Simulation summary

amorphous In-Zn oxide (In:Zn = 2:1), O atom (bonded to 3 In and 1 Zn; 2.91 Å from the defect) at interstitial H (charge -1; as H on metal; nearest metals In at 1.9 Å, In at 2.0 Å, Zn at 2.9 Å, In at 3.1 Å and In at 3.1 Å) | HSE06 on r²SCAN geometries (remark: such values missed their lab check; a learned potential made the glass; usually not the lowest form at this charge) | NQCC C_Q for ¹⁷O: -2.40 MHz
amorphous ternary oxide containing indium and zinc in a mole ratio of 1 to 2, O atom (bonded to 2 In and 2 Zn; 3.71 Å from the defect) at interstitial H (charge -1; as a hydroxyl; nearest metals Zn at 2.4 Å, Zn at 2.5 Å, In at 2.9 Å, Zn at 3.0 Å and In at 3.1 Å) | LAK on r²SCAN geometries (remark: such values missed their lab check; a learned potential made the glass; it may ionize in a larger cell; metals trap two of the electrons, and in HSE06 such forms are almost never as stable as charge +1; includes a lasting rearrangement of the glass; the sign means little, as η is near 1) | NQCC C_Q for ¹⁷O: 1.88 MHz
amorphous Ga-Zn oxide (Ga:Zn = 2:1), O atom (bonded to 2 Ga and 1 Zn; 3.09 Å from the defect) at an O vacancy holding two H (charge +2; as one H on metal and a hydroxyl; the missing O was bonded to 2 Ga and 1 Zn; nearest metals Ga at 1.7 Å, Zn at 2.0 Å, Ga at 2.5 Å, Zn at 2.9 Å and Ga at 3.1 Å) | DFT (r2SCAN) (remark: such values missed their lab check; a learned potential made the glass; includes a lasting rearrangement of the glass) | NQCC C_Q for ¹⁷O: 5.43 MHz | electric field gradient asymmetry parameter: 0.59
amorphous phase of In-Ga-Zn-O with 2:1:3 cation stoichiometry, O atom (bonded to 1 In and 3 Zn; 2.91 Å from the defect) at an O vacancy holding one H (charge +1; as H on metal; the missing O was bonded to 1 In, 1 Ga and 2 Zn; nearest metals Zn at 1.8 Å, Zn at 1.9 Å, In at 2.2 Å, Ga at 2.3 Å and Zn at 3.4 Å) | HSE06 on r²SCAN geometries (remark: such values missed their lab check; a learned potential made the glass) | NQCC C_Q for ¹⁷O: 3.24 MHz
amorphous ternary oxide containing indium and gallium in a mole ratio of 1 to 5, O atom (bonded to 1 In and 2 Ga; 3.23 Å from the defect) at an O vacancy (charge +2; the missing O was bonded to 3 Ga; nearest metals Ga at 1.8 Å, Ga at 2.0 Å, Ga at 2.3 Å, Ga at 2.5 Å and Ga at 3.2 Å) | LAK on r²SCAN geometries (remark: such values missed their lab check; a learned potential made the glass; includes a lasting rearrangement of the glass) | NQCC C_Q for ¹⁷O: 5.12 MHz
amorphous In-Ga-Zn oxide (In:Ga:Zn = 4:1:1), O atom (bonded to 3 In and 1 Zn; 2.70 Å from the defect) at an O vacancy holding one H (charge +1; as H on metal; the missing O was bonded to 3 In; nearest metals In at 2.1 Å, In at 2.2 Å, In at 2.2 Å, In at 3.0 Å and In at 3.5 Å) | DFT (r2SCAN) (remark: such values missed their lab check; a learned potential made the glass) | NQCC C_Q for ¹⁷O: -1.17 MHz | electric field gradient asymmetry parameter: 0.59
amorphous In-Ga-Zn oxide (In:Ga:Zn = 2:3:1), O atom (bonded to 2 In, 1 Ga and 1 Zn at 2.02 to 2.21 Å), defect-free, quenched sample 3 | r²SCAN with semicore states (remark: such values missed their lab check; a learned potential made the glass) | NQCC C_Q for ¹⁷O: -2.10 MHz
amorphous phase of In-Ga-Zn-O with 1:4:1 cation stoichiometry, O atom (bonded to 2 Ga and 1 Zn; 3.82 Å from the defect) at an O vacancy holding one H (charge +1; as H on metal; the missing O was bonded to 1 In, 1 Ga and 1 Zn; nearest metals Ga at 2.1 Å, Zn at 2.1 Å, In at 2.7 Å, Ga at 2.7 Å and Zn at 3.1 Å) | HSE06 on r²SCAN geometries (remark: such values missed their lab check; a learned potential made the glass) | NQCC C_Q for ¹⁷O: 6.46 MHz
amorphous In-Ga oxide (In:Ga = 2:1), O atom (bonded to 2 In and 1 Ga at 1.80 to 2.32 Å), defect-free, quenched sample 3 | r²SCAN with semicore states (remark: such values missed their lab check; a learned potential made the glass) | NQCC C_Q for ¹⁷O: 4.56 MHz
amorphous phase of In-Ga-Zn-O with 5:1:6 cation stoichiometry, O atom (bonded to 4 Zn; 2.91 Å from the defect) at an O vacancy with one H 2.5 Å away (charge -1; as H on metal; the missing O was bonded to 2 In and 2 Zn; the metals nearest to the vacant site are In at 1.6 Å, In at 1.9 Å, In at 2.5 Å, Zn at 2.5 Å and Zn at 2.8 Å) | LAK on r²SCAN geometries (remark: such values missed their lab check; a learned potential made the glass; it may ionize in a larger cell; metals trap two of the electrons, and in HSE06 such forms are almost never as stable as charge +1; includes a lasting rearrangement of the glass) | NQCC C_Q for ¹⁷O: -1.22 MHz
amorphous phase of In-Ga-Zn-O with 3:2:1 cation stoichiometry, O atom (bonded to 3 In and 1 Zn; to 3 In without the defect; 2.51 Å from the defect) at an O vacancy holding one H (charge -1; as H on metal; the missing O was bonded to 1 In, 1 Ga and 1 Zn; nearest metals Zn at 1.9 Å, Ga at 1.9 Å, In at 2.2 Å, Ga at 3.2 Å and In at 3.7 Å) | DFT (r2SCAN) (remark: such values missed their lab check; a learned potential made the glass; metals trap two of the electrons, and in HSE06 such forms are almost never as stable as charge +1) | NQCC C_Q for ¹⁷O: 3.12 MHz | electric field gradient asymmetry parameter: 0.21
amorphous In-Ga-Zn oxide (In:Ga:Zn = 1:1:2), O atom (bonded to 1 Ga and 2 Zn; 3.21 Å from the defect) at an O vacancy holding one H (charge +1; as H on metal; the missing O was bonded to 2 Ga and 1 Zn; nearest metals Ga at 1.8 Å, Zn at 2.2 Å, Ga at 2.9 Å, Zn at 3.1 Å and Zn at 3.2 Å) | LAK on r²SCAN geometries (remark: such values missed their lab check; a learned potential made the glass; includes a lasting rearrangement of the glass) | NQCC C_Q for ¹⁷O: 4.07 MHz